Crystal	Case	Functional	Remark	ΔΔE_ads vs. clean surface (positive = weaker binding) [eV]
N2 adsorbed on Mo(110) with an Si precoverage of 16.9 nm⁻²	supercell area of 1.12 nm²	rev-vdW-DF2	this method missed its lab check on clean surfaces; it binds differently on the clean surface	1.48
adsorbed H atom on H-precovered Ru(0001), precoverage 5.0 × 10¹⁴ cm⁻²	supercell area of 1.59 nm²	RPBE//rev-vdW-DF2	the same calculation in rev-vdW-DF2 missed its lab check on clean surfaces; the clean surface's cell may differ in width	0.03
atomic chlorine on the cobalt/silicon-terminated (100) face of CoSi precovered with silicon at 16.6 atoms/nm²	supercell area of 1.56 nm²	RPBE//rev-vdW-DF2	the same calculation in rev-vdW-DF2 missed its lab check on clean surfaces; the surface itself rearranges; the layer rearranges into a lower form than its reference; the clean surface's cell may differ in width	-0.93
CH3 adsorbed on Si-terminated IrSi(011) (axes b < a < c) precovered with 3.2 (Cp) per nm²	supercell area of 1.57 nm²	rev-vdW-DF2	this method missed its lab check on clean surfaces; the clean surface's cell may differ in width	0.54
SiH3 adsorbed on Si-terminated NiSi2(111) precovered with 3.3 acac per nm²	1.54 nm² cell, acac: acetylacetonate	rev-vdW-DF2	this method missed its lab check on clean surfaces; the clean surface's cell may differ in width	0.18
COOH adsorbed on Ir(111) precovered with 1.9 (MeCp) per nm²	1.61 nm² cell	r2SCAN+rVV10//rev-vdW-DF2	the same calculation in rev-vdW-DF2 missed its lab check on clean surfaces; the clean surface's cell may differ in width	-0.05
SiHCl2 adsorbed on Si-terminated CoSi2(111) precovered with 6.3 CH2CHCH2 per nm²	1.12 nm² cell	optB88-vdW//rev-vdW-DF2	the same calculation in rev-vdW-DF2 missed its lab check on clean surfaces; the surface itself rearranges; an adsorbed state may be short-lived; the search may have missed a lower arrangement of the layer; it binds differently on the clean surface	2.01
Rh(Me-amd)(CO)2 adsorbed on Rh(111) precovered with 23.5 B per nm²	1.57 nm² cell, Me-amd: N,N'-dimethylacetamidinate	rev-vdW-DF2	this method missed its lab check on clean surfaces; the surface itself rearranges; an adsorbed state may be short-lived; the layer has a lower arrangement that the search missed; the search may have missed a lower arrangement of the layer; it binds differently on the clean surface	0.73
Ti(cyclo[CCHCHCHCHCH])(C6H6) adsorbed on Si-terminated C54-TiSi2(111) precovered with 15.4 Si per nm²	supercell area of 1.82 nm²	RPBE//rev-vdW-DF2	the same calculation in rev-vdW-DF2 missed its lab check on clean surfaces; the surface itself rearranges; the layer rearranges into a lower form than its reference; the layer is metastable; it binds differently on the clean surface	-0.71
MoCl5(ads) on Si-terminated t-MoSi2(112) with preadsorbed Si (16.9 nm⁻²)	supercell area of 1.24 nm²	rev-vdW-DF2	this method missed its lab check on clean surfaces; the surface itself rearranges; the layer rearranges into a lower form than its reference; an adsorbed state may be short-lived; the layer has a lower arrangement that the search missed	0.38
MoCl5 adsorbed on Si-terminated Mo3Si(110) precovered with 5.2 I per nm²	supercell area of 1.35 nm²	optB88-vdW//rev-vdW-DF2	the same calculation in rev-vdW-DF2 missed its lab check on clean surfaces; an adsorbed state may be short-lived; it may split as it lands; it binds differently on the clean surface	1.78
adsorbed SiH2Cl2 on a NiSi(111) surface terminated by nickel and silicon and already carrying 1.9 acetylacetonate ligands per square nanometer	1.54 nm² cell, acac: acetylacetonate	r2SCAN+rVV10//rev-vdW-DF2	the same calculation in rev-vdW-DF2 missed its lab check on clean surfaces; the clean surface's cell may differ in width; it binds differently on the clean surface	-0.23